Calculated properties

According to PET-OMat-S (machine-learned potential), a W-for-Nb substitution in Mn2NbZr (space group Fm-3m) (1 in 8) has a substitution energy E_sub of 0.10 eV.
At the DFT-LDA level, a Pt-for-Cu substitution (site 3 of 4) in ZnCu8Mg3 (space group Cm) (1 in 24) (remark: doubtful: it includes the strain energy of another functional's geometry) shows a substitution energy E_sub of -1.00 eV.
At the PET-OMat-S (machine-learned potential) level, a Bi-for-P substitution in K2RbP (space group Fm-3m) (1 in 8) shows a substitution energy E_sub of -0.50 eV.
At the vdW-DF2 level, a Mo-for-Mn substitution in FeMnAs (space group F-43m) (1 in 8) (remark: doubtful) shows a substitution energy E_sub of -0.41 eV.
At the GGA-PBEsol level, a Pt-for-Ni substitution in Zn3Ni2Nb (space group P4/mmm) (1 in 8) shows a substitution energy E_sub of -0.54 eV.
At the GGA-PBEsol level, a Cl-for-S substitution in CdMg3S4 (space group P-43m) (1 in 16) shows a substitution energy E_sub of 1.13 eV.
At the HSE level, a Zr-for-Nb substitution (next to 12 Nb, 1 Pd and 1 W) in PdWNb6 (space group I4/mmm) (1 in 24) shows a substitution energy E_sub of 0.47 eV.
At the HSE level, a S-for-As substitution in AlIn3As4 (space group I-42m) (1 in 16) shows a substitution energy E_sub of 0.40 eV.
At the GGA-PBEsol level, an Y-for-Sc substitution in wolframite-type NbScO4 (space group P2/c) (1 in 4) shows a substitution energy E_sub of -0.16 eV.
At the GGA-PBEsol level, a Ge-for-Si substitution (3-fold site) in CoCeSi2 (space group Cmcm) (1 in 16) shows a substitution energy E_sub of 0.14 eV.
At the GGA-PBEsol level, a Li-for-Ge substitution in Cu2Sb-type AlMnGe (space group P4/nmm) (1 in 8) shows a substitution energy E_sub of 1.25 eV.
At the DFT-LDA level, a Cd-for-Ga substitution in GaRu2Y5 (space group Fmmm) (1 in 4) (remark: doubtful: it includes the strain energy of another functional's geometry) shows a substitution energy E_sub of 0.44 eV.
According to r2SCAN+rVV10, a Fe-for-Ni substitution in Ni2MgP2 (space group I4/mmm) (1 in 10) has a substitution energy E_sub of 0.55 eV.
According to r²SCAN, Ga substituting for Hg (site 1 of 3) in CdHg6SeTe6 (space group Imm2) (1 in 12) (remark: doubtful) has a substitution energy E_sub of 0.08 eV.
According to OFR2, a Sb-for-Sn substitution in SnCdCu2S3Se (space group Cm) (1 in 4) (remark: doubtful: it includes the strain energy of another functional's geometry) has a substitution energy E_sub of 1.28 eV.
According to r²SCAN, Mg substituting for Ba in rhombohedral BaTiO3 (space group R3m) (1 in 9) has a substitution energy E_sub of 2.79 eV.
According to r²SCAN, a Pb-for-Mg substitution in Ga2Ru3Mg3B (space group P31m) (1 in 9) has a substitution energy E_sub of 1.65 eV.
At the SevenNet-l3i5 (machine-learned potential) level, a Ni-for-Au substitution (site 2 of 3) in Ga3CuAu4La2 (space group P-4m2) (1 in 16) shows a substitution energy E_sub of 0.27 eV.
At the HSE level, Zr substituting for Lu (site 2 of 3) in YLuO3 (space group Cm) (1 in 6) shows a substitution energy E_sub of 2.02 eV.
At the HSE level, Ga substituting for Si (site 4 of 4) in Nb4IrPd3Si4 (space group Pm) (1 in 8) shows a substitution energy E_sub of 0.95 eV.
At the DFT-LDA level, an Al-for-Si substitution (site 3 of 6) in GeSi3C (space group R3m) (1 in 18) (remark: doubtful: it includes the strain energy of another functional's geometry) shows a substitution energy E_sub of 1.12 eV.
At the DFT-LDA level, As substituting for Se (site 3 of 4) in InGa7Se4S4 (space group Pm) (1 in 8) (remark: doubtful: it includes the strain energy of another functional's geometry) shows a substitution energy E_sub of 1.43 eV.
According to GAM, a Ge-for-Al substitution in AlZn2Rh4Hf (space group P4/mmm) (1 in 4) (remark: doubtful: it includes the strain energy of another functional's geometry) has a substitution energy E_sub of 0.13 eV.
At the SCAN+rVV10 level, a Ge-for-Ga substitution (site 1 of 2) in AlGa3N2P2 (space group Amm2) (1 in 18) (remark: doubtful: it includes the strain energy of another functional's geometry) shows a substitution energy E_sub of 1.07 eV.